Calculated properties

An N dangling bond (backed by two Si and one Al) with Se in place of the N (charge +2; 1.4 Å into the amorphous Si3N4 from the interface at the metal face (0001) of Al0.25Ga0.75N; nearest its centre are Se at 0.0 Å, Si at 2.3 Å and Si at 2.3 Å) in a stack of slab of Al0.25Ga0.75N with Si3N4-covered polar faces was studied in PBEsol on HSE06 geometries (remark: atoms' shifts narrowly missed their lab check; one small model of the interface; includes a wider rearrangement of the stack; its carriers may lie in a trap of the stack's own; a bond of the stack has broken), where its initial-state ΔBE(N 1s) due to the defect (single atom, higher ΔBE of 2 site types 3.2 Å from defect center) equals 0.71 eV, its initial-state N 1s BE shift due to the defect for the atom with the 3rd highest of 3 distinct values 3.3 Å from its center equals 0.59 eV, its defect-induced chemical shift of the nitrogen 1s binding energy (initial state, one atom, 2nd highest value among 3 environments at 3.3 Å from the defect centre) equals 1.01 eV, its defect-induced N 1s core-level binding energy shift (initial-state approximation, single atom at 3.3 Å from the defect centre, highest-valued of 3 groups there) equals 1.13 eV, its initial-state contribution to the defect-induced Si 2p binding-energy shift of an atom 3.3 Å from the defect's center equals 0.71 eV and its change in N 1s binding energy on introducing the defect (initial-state model, single atom, lower in value of 2 kinds of site 3.4 Å from the defect centre) equals 0.63 eV.
Interstitial H (charge +1; 0.1 Å into the amorphous SiO2 from the interface; nearest its centre are H at 0.0 Å, N at 1.0 Å and Si at 2.3 Å) in a stack of nitrided SiO2 film on a 4H-SiC(11-20) substrate was studied in PBEsol on HSE06 geometries (remark: atoms' shifts narrowly missed their lab check; one small model of the interface), where its initial-state contribution to the defect-induced N 1s binding-energy shift of an atom 1.0 Å from the defect's center equals 2.45 eV, its initial-state contribution to the defect-induced Si 2p binding-energy shift of an atom 2.3 Å from the defect's center equals 0.88 eV, its initial-state contribution to the defect-induced O 1s binding-energy shift of an atom 2.3 Å from the defect's center equals 0.75 eV, its change in Si 2p binding energy on introducing the defect (initial-state model, single atom, lower in value of 2 kinds of site 2.4 Å from the defect centre) equals 0.85 eV, its initial-state ΔBE(Si 2p) due to the defect (single atom, higher ΔBE of 2 site types 2.4 Å from defect center) equals 0.96 eV and its initial-state contribution to the defect-induced O 1s binding-energy shift of an atom 2.5 Å from the defect's center equals 0.76 eV.
Within PBEsol on HSE06 geometries, an N dangling bond (backed by two Si) (charge +1; 0.2 Å into the Si0.75Ge0.25 from the interface; nearest its centre are N at 0.0 Å, Si at 1.7 Å and Si at 1.7 Å) in a stack of nitrided SiO2 on Si-lattice-matched strained Si0.75Ge0.25(110) (remark: atoms' shifts narrowly missed their lab check; one small model of the interface; the defect has rebonded away from its first site) is found to have an initial-state contribution to the defect-induced N 1s binding-energy shift of an atom 0.0 Å from the defect's center of 1.26 eV, a change in Si 2p binding energy on introducing the defect (initial-state model, single atom, lower in value of 2 kinds of site 1.7 Å from the defect centre) of 0.75 eV, an initial-state ΔBE(Si 2p) due to the defect (single atom, higher ΔBE of 2 site types 1.7 Å from defect center) of 1.32 eV, an initial-state contribution to the defect-induced Si 2p binding-energy shift of an atom 1.8 Å from the defect's center of 1.06 eV, an initial-state contribution to the defect-induced N 1s binding-energy shift of an atom 2.7 Å from the defect's center of 0.35 eV and an average initial-state O 1s BE shift due to the defect for the 2 atoms in the lower-valued of 2 groups 2.8 Å from its center of 0.46 eV.
Within PBEsol on HSE06 geometries, an O vacancy (charge +2; 1.7 Å into the amorphous Al2O3 from the interface at the N face (000-1) of Al0.25Ga0.75N; nearest its centre are O at 1.4 Å, Al at 1.9 Å and Al at 2.1 Å) in a stack of Al2O3/Al0.25Ga0.75N(0001) stack (remark: atoms' shifts narrowly missed their lab check; one small model of the interface; the glass has partly ordered; includes a wider rearrangement of the stack) is found to have an initial-state contribution to the defect-induced N 1s binding-energy shift of an atom 2.9 Å from the defect's center of 0.70 eV, an initial-state contribution to the defect-induced N 1s binding-energy shift of an atom 3.0 Å from the defect's center of 1.04 eV, a change in O 1s binding energy on introducing the defect (initial-state model, single atom, lower in value of 2 kinds of site 3.1 Å from the defect centre) of 1.00 eV, an initial-state ΔBE(O 1s) due to the defect (single atom, higher ΔBE of 2 site types 3.1 Å from defect center) of 1.17 eV, an initial-state contribution to the defect-induced O 1s binding-energy shift of an atom 3.2 Å from the defect's center of 0.86 eV and an initial-state contribution to the defect-induced Al 2p binding-energy shift of an atom 3.2 Å from the defect's center of 0.86 eV.
Within PBEsol on HSE06 geometries, an N vacancy (charge +3; 0.6 Å into the GaN from the interface; nearest its centre are O at 0.3 Å, Ga at 2.0 Å and Ga at 2.0 Å) in a stack of SiO2/GaN(1-100) stack (remark: atoms' shifts narrowly missed their lab check; one small model of the interface; includes a wider rearrangement of the stack; atoms move off their sites) is found to have a defect-induced chemical shift of the nitrogen 1s binding energy (initial state, one atom, 2nd highest value among 3 environments at 3.3 Å from the defect centre) of 0.98 eV, an initial-state N 1s binding-energy shift caused by the defect (mean over 2 atoms 3.3 Å from the defect's centre, the highest in value of 3 sorts there) of 1.32 eV and an initial-state contribution to the defect-induced Ga 2p binding-energy shift of an atom 3.7 Å from the defect's center of 1.06 eV.
Interstitial H (3.6 Å into the electrode from the electrode's outer plane; nearest its centre are H at 0.0 Å, N at 1.0 Å and Ti at 1.9 Å) in a stack of amorphous Al2O3 between TiN(001) electrodes was studied in PBEsol on r2SCAN geometries (remark: atoms' shifts narrowly missed their lab check; one small model of the interface; the stack has a lower, rebuilt form), where its initial-state contribution to the defect-induced N 1s binding-energy shift of an atom 1.0 Å from the defect's center equals 0.44 eV, its average initial-state Ti 2p BE shift due to the defect for the 2 atoms in the lower-valued of 2 groups 1.9 Å from its center equals -0.15 eV, its initial-state ΔBE(Ti 2p) due to the defect (single atom, higher ΔBE of 2 site types 1.9 Å from defect center) equals -0.10 eV, its defect-induced initial-state N 1s binding-energy shift averaged over 2 atoms 2.2 Å from the defect center equals 0.04 eV, its initial-state contribution to the defect-induced N 1s binding-energy shift of an atom 2.3 Å from the defect's center equals 0.06 eV and its initial-state contribution to the defect-induced Ti 2p binding-energy shift of an atom 2.6 Å from the defect's center equals 0.09 eV.
An N dangling bond (backed by two Si) with Se in place of the N (charge 0; 4.2 Å into the amorphous Si3N4 from the interface; nearest its centre are Se at 0.0 Å, Si at 2.1 Å and Si at 2.2 Å) in a stack of SiO2/Si3N4 was studied in PBEsol on HSE06 geometries (remark: atoms' shifts narrowly missed their lab check; one small model of the interface), where its change in N 1s binding energy on introducing the defect (initial-state model, single atom, lower in value of 2 kinds of site 3.3 Å from the defect centre) equals 0.04 eV, its initial-state ΔBE(N 1s) due to the defect (single atom, higher ΔBE of 2 site types 3.3 Å from defect center) equals 0.21 eV and its initial-state contribution to the defect-induced N 1s binding-energy shift of an atom 3.4 Å from the defect's center equals 0.00 eV.